r2SCAN+U run on MnScThO5 (Pc, #7) (remark: the magnetic order is undecided) finished: magnetization M = 0.00 μB/atom
r2SCAN run on BiRh2O6 (Pnnm) finished: magnetization M = 0.11 μB/atom
r2SCAN run on CuHgO2 (P21/c, #14) finished: magnetization M = 0.00 μB/atom
r2SCAN run on ZrTa2C2 (P-3m1, #164) finished: magnetization M = 0.00 μB/atom
r2SCAN run on Ti2W3C3 (C2/m, #12) finished: magnetization M = 0.00 μB/atom
r2SCAN+rVV10 run on MgAuBi (F-43m, #216) finished: magnetization M = 0.00 μB/atom
r2SCAN+rVV10 run on RuWO6 (P21/c, #14) (remark: the magnetic order is undecided) finished: magnetization M = 0.00 μB/atom
r2SCAN+rVV10 run on Sn (P-4m2, #115) finished: magnetization M = 0.00 μB/atom